Simulation summary

Formula & Symmetry & Theory & Result \\
\hline
CaGe$_{3}$Br$_{8}$ & R$\bar{3}$m, No. 166 & r²SCAN+rVV10 & absolute value of the nuclear quadrupole coupling constant of germanium 3.74 MHz; highest Ge NQR frequency 0.623 MHz \\
BaRu$_{2}$Ge$_{2}$B & P4/mmm, No. 123 & r²SCAN & absolute value of the nuclear quadrupole coupling constant of ruthenium 41.7 MHz; highest Ru NQR frequency 11.3 MHz; V$_{zz}$ at the Ge nucleus 0.99 ×10²¹ V/m²; η of the EFG at Ge 0.00; absolute value of the nuclear quadrupole coupling constant of germanium 4.67 MHz; highest Ge NQR frequency 0.778 MHz \\
SrVO$_{3}$ & P4/mbm, No. 127 & r²SCAN+U & absolute value of the nuclear quadrupole coupling constant of vanadium 3.82 MHz; highest V NQR frequency 0.797 MHz \\
CaAl2Si2 & P63/mmc & r²SCAN & absolute value of the nuclear quadrupole coupling constant of aluminum 0.720 MHz; highest Al NQR frequency 0.216 MHz; V$_{zz}$ at the Si nucleus 0.60 ×10²¹ V/m²; η of the EFG at Si 0.00 \\
Ti3Ru2Zn & P4/mmm & r²SCAN & absolute value of the nuclear quadrupole coupling constant of zinc 4.58 MHz; highest Zn NQR frequency 1.37 MHz \\
Rb$_{8}$I$_{4}$Br$_{3}$Cl & R$\bar{3}$m, No. 166 & r²SCAN+rVV10 & absolute value of the nuclear quadrupole coupling constant of chlorine 1.13 MHz; highest Cl NQR frequency 0.563 MHz \\
ScTi$_{2}$Al$_{5}$ & I4/mmm, No. 139 & r²SCAN & absolute value of the nuclear quadrupole coupling constant of titanium 12.7 MHz; highest Ti NQR frequency 2.71 MHz \\
SmBi$_{2}$O$_{4}$I & P4/mmm, No. 123 & r²SCAN & absolute value of the nuclear quadrupole coupling constant of oxygen 4.44 MHz; highest O NQR frequency 1.21 MHz; V$_{zz}$ at the I nucleus 11.2 ×10²¹ V/m²; η of the EFG at I 0.00; absolute value of the nuclear quadrupole coupling constant of iodine 187 MHz; highest I NQR frequency 56.1 MHz \\